Crystal, Space group, System, Functional, Strain normal to the (0001) plane [%]
TiMn2, P63/mmc, +1% biaxial strain in the (0001) plane, DFT-PBEsol, -0.950
S2Se2TiZr, "P3m1, trigonal", -1% equibiaxial strain in (0001), PBE+D3(BJ), 0.769
Lu4O12Ti3, "R-3, rhombohedral", -1% equibiaxial strain in (0001), DFT-r2SCAN, 1.286
Al2C3Ti5, "R-3m, rhombohedral", -2% equibiaxial strain in (0001), DFT-PBE, 0.929
Ga2InLuO6, "R3, rhombohedral", -0.8% equibiaxial strain in (0001), DFT-PBEsol, 0.716
ordered Hg0.25Zn0.75S, "P3m1, trigonal", -1.5% equibiaxial strain in (0001), DFT-PBE, 0.961
AgOsS3, "R3c, rhombohedral", -2% equibiaxial strain in (0001), DFT-PBE, 3.322
Bi6PbTe10, "R-3m, rhombohedral", -0.75% equibiaxial strain in (0001), PBE+D3(BJ), 0.835
In7P6As, R3m, +0.8% biaxial strain in the (0001) plane, DFT-PBEsol, -0.480
CoRh7Ru6, "P3m1, trigonal", -1% equibiaxial strain in (0001), DFT-PBE, 0.616
NiAs-type NiSe, -, -1% equibiaxial strain in (0001), DFT-PBEsol, 1.039
In4SSeTe2, "P3m1, trigonal", -3% equibiaxial strain in (0001), PBE+D3(BJ), 2.064
AgAsClIn, "P3m1, trigonal", +1% equibiaxial strain in (0001), DFT-r2SCAN, -0.861
AlNi, "R-3m, rhombohedral", -0.8% equibiaxial strain in (0001), DFT-PBE, 0.410
HfNb2O10Zr2, "R-3m, rhombohedral", +2% equibiaxial strain in (0001), DFT-PBE, -2.719
C4Hf3Mo, "R-3m, rhombohedral", +1.5% equibiaxial strain in (0001), DFT-PBEsol, -0.956